Calculated properties

zinc oxide, Ni at the Zn position, charge +1, spin 3/2, about C3v symmetry, nucleus: Zn with 4 O at 1.95 to 2.04 Å, 3.22 Å from the atom with the most spin, mean of 3 alike by HSE06 → eQV_zz/h (⁶⁷Zn) 13.8 MHz, η<sub>EFG</sub> 0.09, spin density integrated over the atom's Voronoi cell 0.003 electrons, site-projected net spin of s character (PAW sphere) -0.001 electrons, atomic d spin population ρ<sub>d</sub> (PAW sphere) 0.003 electrons